Simulation summary

Task: estimate the r2SCAN on HSE06 geometries result for a bismuth-vacancy complex (BiGe–VGe) in diamond-cubic germanium (#227) (at the measured lattice, charge -2, spin 1/2, about Cs symmetry, nucleus: Ge with 4 Ge at 2.45 to 2.48 Å, 4.26 Å from the atom with the most spin, mean of 2 alike) (remark: probably depends on the cell's size; sensitive to the k-mesh; the isotropic part lacks core polarization).
Answer: isotropic ⁷³Ge hyperfine constant -7.39 MHz and ⁷³Ge axial hyperfine parameter b (defined by A∥ = a + 2b) -1.94 MHz